| crystal | space group | case | functional | remark | algebraically smallest eigenvalue of Pij, the elastic dipole tensor, in the +1 charge state with EF at the valence-band edge (positive if the crystal expands) [eV] | middle of the three eigenvalues of the elastic dipole P, charge state q = +1, Fermi level pinned at the VBM, P > 0 for expansion [eV] | highest principal component of the elastic dipole tensor, P_max (charge state +1, Fermi level at the valence band maximum, positive for expansion of the host) [eV] |
|---|---|---|---|---|---|---|---|
| m-hafnia | - | Cu–Al defect pair (Cu_{i}–Al_{Hf}), charge-state-specific ground-state geometry | r2SCAN | the supercell may bias an open shell's anisotropy; not checked against measurements | -6.8 | 2.6 | 4.4 |
| wurtzite gallium(III) nitride | P6_3mc | F–Be defect pair (F_{N}–Be_{Ga}), charge-state-specific ground-state geometry | r2SCAN | not checked against measurements | -6.0 | -2.2 | 3.6 |